Computed values

When the (110) surface of CaPb [P4/mmm] (15.1 Å film) is calculated with DFT (PBEsol), the surface energy is 0.56 J/m².
When MgCd3Te4 [Amm2] is calculated with B1WC, the theoretical widest gap near the Fermi level is 1.829 eV and the theoretical gap between filled and empty levels is 1.829 eV.
When Cu4Sc3Si2 [#189] is calculated with DFT (PBEsol), the density of states within about 0.2 eV of the Fermi level is 0.559 states/eV per atom, the shear modulus (Hill average) is 67.77 GPa, the Young's modulus (Hill average) is 171.5 GPa, the elastic constant C11 is 196.4 GPa, the elastic constant C12 is 66.21 GPa and the elastic constant C13 is 96.51 GPa.
When Li incorporated on the Al sublattice (Li_Al) in wurtzite AlN [#186] (1 in 36) is calculated with DFT-LDA (remark: doubtful: it includes the strain energy of another functional's geometry), the substitution energy is 6.16 eV.
We ran rev-vdW-DF2 on Sb incorporated on the Ta sublattice (Sb_Ta) in hexagonal NTa2 [#162] (1 in 18) and found that its density of states within about 0.4 eV of the Fermi level is 0.396 states/eV per atom.
When an AuBa2P(11-20) slab [#160] (6.8 Å film) is calculated with r2SCAN meta-GGA, the theoretical band gap is 0.84 eV.
We ran DFT (PBEsol) on CaMg3N6Nb2 [#1] and found that its longitudinal speed of sound in a polycrystal is 7.413 km/s, its transverse speed of sound in a polycrystal is 3.887 km/s and its elastic Debye temperature is 551.5 K.
We ran HSE06 hybrid DFT on an InLaOSe2(101) slab [#129] (7.8 Å film) and found that its mean distance to the nearest neighbour is 2.438 Å, its distance between the film's outermost nuclei is 7.602 Å and its shortest distance between two atoms is 2.208 Å.
We ran r2SCAN meta-GGA on N incorporated on the O sublattice (N_O) (3-fold site) in AlIn2O6Sc [#12] (1 in 24) and found that its theoretical widest gap near the Fermi level is 2.063 eV and its theoretical gap between filled and empty levels is 2.063 eV.
When ScTe4Y [#15] is calculated with optPBE-vdW (remark: doubtful: it includes the strain energy of another functional's geometry), the energy of mixing from ScTe2 and YTe2 in the Immm structure is 12.81 meV/atom.
We ran HSE06+D3(BJ) on a sheet of MgSc2Br6 [C2/m] (1 layer) and found that its work function is 3.55 eV.
We ran DFT (PBEsol) on Au substituting for Ge in Hf2Ge [I4/mcm] (1 in 8) and found that its lattice constant a is 6.570 Å, its lattice constant c is 5.277 Å, its mean distance from the doped site to its 10 nearest neighbours is 2.800 Å and its change in volume per atom is 1.086 %.
We ran PBEsol+DMFT on K2TiRuO6 [Fm-3m] and found that its largest lasting moment of a d shell in the paramagnet is 0.764 μB and its largest instantaneous moment of a d shell is 1.840 μB.
When a neutral vacancy on the Mg sublattice (V_Mg) in a sheet of I6Mg2Mn (36-atom cell) is calculated with optPBE-vdW, the net spin moment of the cell is 18 μB and the largest spin moment on one atom is 4.308 μB.
We ran HSE03 on Hf5Sn4 [#193] and found that its density of states within about 0.4 eV of the Fermi level is 0.434 states/eV per atom.
We ran HSE06 hybrid DFT on a CuIr3Zn4(100) slab [#139] (6.3 Å film) and found that its theoretical band gap is 0.00 eV.